| Formula | Case | Theory | Remark | Result |
|---|---|---|---|---|
| gaseous PhOMe | name: anisole | ωB97X-D3(BJ) | - | zero-point energy 3.665 eV |
| rearranged form of amorphous InGaZnO4 with OH, after replacing 3.4 OH per nm² by F | removal of one surface atom as ZnF2(g), 1.16 nm² cell | r2SCAN+rVV10 | not checked against measurements; an upper bound; one patch of a glass that a learned potential made | removal energy (at the easiest site found, with any ligands taken from the surface) 4.20 eV |
| amorphous Al2O3 between TiN(001) electrodes | mean line of the regular O atoms 3 to 5.5 Å from the metal in the amorphous Al2O3 in a stack | PBEsol on r2SCAN geometries | one small model of the interface; the stack has a lower, rebuilt form | standard deviation over atoms of the initial-state O 1s shift 0.36 eV |
| Si-I | C_Si-V_Si pair, most stable configuration on the diffusion path | PBEsol | a rival form or path lies close; the same calculation in r2SCAN missed its lab check | relaxation volume (charge 0) -34.0 Å³ |
| dissociation of adsorbed CH₃CO into adsorbed CH₂CO and H on Ru(0001) | - | r2SCAN+rVV10//rev-vdW-DF2 | not checked against measurements | reaction energy (each species adsorbed separately) -0.32 eV |
| gaseous Hacac | name: acetylacetone (enol) | binary-encounter-Bethe (BEB) theory on Hartree-Fock orbitals with an ωB97M-V threshold | not checked against measurements | electron energy at the peak of the ionization cross section 85 eV |
| monoclinic (P21/c) ZrO₂ with La on 3.12% and Gd on 3.12% of cation sites and compensating vacancies on 1.56% of O sites | fully relaxed, single Zr₃₀LaGdO₆₃ SQS | HSE06 | not checked against measurements; 4f levels left out | computed band gap (counting any defect levels) 5.05 eV |
| aqueous cleavage of the Si-O bond of Si(OH)3-OSO2OH (a cluster model of SiO2 in sulfuric acid) by water | neat H₂O, associative path, 3 added explicit H₂O | LC-ωPBE-D3(BJ)/SMD//B3LYP-D4 | this method missed its lab check | Gibbs energy barrier at 25 °C (largest rise from the reactants or any minimum reached first) 35.8 kJ/mol; log10 of the Eyring rate per bond in s⁻¹ (25 °C, in pure water) 6.5 |
| monoclinic Ga₂O₃ | Li_Ga, Ga lattice site with tetrahedral coordination, defect charge -2, mean over crystal directions, ignoring scattering by mobile carriers | HSE06 (partly with r2SCAN force constants) + T-matrix and Boltzmann transport | the same calculation in r2SCAN missed its lab check on dopants that give free carriers; the defect's scattering is probably a little low; the change in the bonds probably reaches beyond the atoms calculated | threshold defect concentration (lowering the lattice thermal conductivity at 300 K by 10%) 8.7e+19 cm⁻³ |
| Ru-segregated Cu(111)/wz-AlN(000-1) coincidence interface, N-terminated | lowest-energy site, one solute atom per 0.72 nm², 13:9 surface unit cell match, twist angle 13.9°, AlN strain -2.2% and -2.2% | r²SCAN | an idealized interface, with no sites tried inside the AlN | shortest Ru-Cu distance from the solute 2.52 Å; Bader charge of the Ru solute -0.27 e; Hirshfeld magnetic moment of the Ru solute 0.00 μB; Voronoi volume of the Ru solute 11.6 Å³ |
| the gas-phase dissociation GeF2I2⁺ → GeFI2 + F⁺ | - | ωB97M-V//ωB97X-D3(BJ) | not checked against measurements | dissociation energy at 0 K 12.27 eV |
| Si3N4 on the polar faces of Al0.25Ga0.75N | Si atom (bonded to 3 N at 1.73 to 1.76 Å and 1 Si at 2.62 Å; 1.6 Å from the defect's centre; 4.0 Å into the amorphous Si3N4 from the interface at the metal face (0001) of Al0.25Ga0.75N) at an N vacancy (charge +1; 3.4 Å into the amorphous Si3N4 from the interface at the metal face (0001) of Al0.25Ga0.75N) in a stack | HSE06 ΔSCF | atoms' shifts narrowly missed their lab check; one small model of the interface; the frozen core made Si's shifts 12% too large in test molecules | core-level Si 2p binding-energy shift (relative to the same atom without the defect) 0.19 eV |
| H₂Se on an amorphous Al₂O₃ film surface with [OH] = 7.2 nm⁻² | molecular adsorbate, areal density 0.90 nm⁻² | r2SCAN+rVV10 | one small patch, and a learned potential made the glass; the surface is metastable, as it has a lower form | shortest hydrogen bond (O-H···Se, from the surface's H to the acceptor) 2.45 Å; largest change in Se-H bond length on adsorption 0.024 Å |
| aqueous cleavage of the Si-O bond of Si(OH)2F-OSi(OH)3 (a cluster model of SiO2) by water (helped by acetic acid) | associative alternative to the lowest reaction path identified, at 1 M etchant with 3 more explicit waters | ωB97M-V/SMD//B3LYP-D4 | this method missed its lab check | Gibbs energy barrier at 25 °C (largest rise from the reactants or any minimum reached first) 63.1 kJ/mol |
| amorphous Ga-Zn oxide (Ga:Zn = 1:1) | Zn atom (neighbours O at 1.88, 1.96 and 2.08 Å; nearest metal Ga at 2.58 Å; 2.09 Å from the defect) at an O vacancy (charge +1; the missing O was bonded to 2 Ga and 1 Zn; nearest metals Ga at 1.5 Å, Ga at 2.0 Å, Zn at 2.1 Å, Ga at 3.3 Å and Ga at 3.4 Å) | r²SCAN | not checked against measurements; a learned potential made the glass; the isotropic part lacks core polarization; this form is never the stable one in HSE06 | isotropic ⁶⁷Zn hyperfine coupling 214 MHz; principal ⁶⁷Zn hyperfine value (smallest in size) 199 MHz; principal ⁶⁷Zn hyperfine value (middle in size) 203 MHz; principal ⁶⁷Zn hyperfine value (largest in size) 239 MHz |
| aluminum adatom on the (0001) surface of cobalt | - | rev-vdW-DF2 | - | shortest bond from adsorbate Al to surface Co 2.38 Å |
| amorphous In-Ga-Zn-O (In:Ga:Zn = 5:1:3) | In atom (with a share of the trapped electrons; neighbours O at 2.08, 2.10 and 2.20 Å; nearest metal Zn at 2.64 Å; 3.13 Å from the defect) at interstitial H (charge -1; as a hydroxyl; nearest metals Ga at 2.4 Å, Ga at 2.5 Å, In at 2.6 Å, Zn at 3.0 Å and In at 3.1 Å) | LAK on r2SCAN geometries | such values missed their lab check, which had only other elements; a learned potential made the glass; it may ionize in a larger cell; metals trap two of the electrons, and in HSE06 such forms are almost never as stable as charge +1; includes a lasting rearrangement of the glass | quadrupole coupling C_Q of ¹¹⁵In 250 MHz; field-gradient asymmetry η 0.67 |
| isolated TiO₂(001) slab of 10 cation layers cleaved from bulk anatase (I41/amd) | no adsorbates | PBEsol on r2SCAN+rVV10 geometries | not checked against measurements; these methods wrongly put other TiO2 phases below rutile | energy relative to the bulk rutile (P42/mnm) phase 132.0 meV per cation; energy of the crystal that it was cut from relative to the bulk rutile (P42/mnm) phase -63.4 meV per cation |
| gas-phase dissociative ionization e⁻ + GeH2(NMe3) → GeH(NMe3)⁺ + H + 2 e⁻ | - | ωB97M-V//ωB97X-D3(BJ) | not checked against measurements | thermochemical threshold energy at 0 K 8.94 eV |
| tBuNH2 adsorbed on a free monolayer of MoS2 | coverage 0.72 per nm², intact | r2SCAN+rVV10 | - | shortest nonbonded distance from adsorbate N to surface S 3.26 Å |
| a-HfO₂ with an OH site density of 6.7 sites/nm² | inhibitor layer of bis(dimethylamino)dimethylsilane (bound by SiMe2(NMe2)2 + H* → SiC4H12N* + C2H7N), 1.19 nm² surface unit cell | r2SCAN+rVV10 | this method missed its lab check on layers' densities and losses; one patch of a glass that a learned potential made; sensitive to the site; the full layer is bonded otherwise than a lone molecule | reaction energy per added molecule (from 0.8 to 1.7 per nm²) -1.28 eV; reaction energy per added molecule (from 1.7 to 2.5 per nm²) -0.66 eV |
| aqueous conversion of [Zn(HO2)(H2O)5]⁺ (octahedral, singlet, ligand bound by 1 O, protonated at O) to [Zn(H2O2)(OH)(H2O)4]⁺ (octahedral, singlet, ligand bound by 1 OH, protonated at O and coordinated O) | balanced by liquid water; ligand, in any protonation state: peroxide | r2SCAN-D4/SMD//B3LYP-D4 with no outer waters | not checked against measurements | standard Gibbs energy change at 25 °C 0.2 kJ/mol |
| gaseous GaH2(NHtBu) | name: (tert-butylamido)dihydridogallium | ωB97X-D3(BJ) | - | Ga-H distance (center to ligand) 1.564 Å; Ga-N distance 1.816 Å; H-Ga-H angle 125 degrees; smallest H-Ga-N angle 114 degrees; largest H-Ga-N angle 121 degrees |
| orthorhombic Pca2₁ Hf₀.₅Zr₀.₅O₂ | (101) film, -2% biaxial strain, Hf₁₆Zr₁₆O₆₄ SQS cell, single domain, axis 1 = long axis, axis 3 ∥ P (fluorite reference) | r²SCAN | not checked against measurements | elastic constant C11 414 GPa; elastic constant C22 396 GPa; elastic constant C33 398 GPa; elastic constant C23 137 GPa; elastic constant C13 124 GPa; elastic constant C12 174 GPa |